Computed values

RPBE//rev-vdW-DF2 gives the reaction H2O2* → 2 OH* on Ir(111) precovered with 7.8 Cl per nm² (1.03 nm² cell) (remark: not checked against measurements; the layer rearranges into a higher form than its reference, and a lower one may exist; the search may have missed a lower arrangement of the layer) a reaction energy (each species adsorbed separately) of -1.70 eV.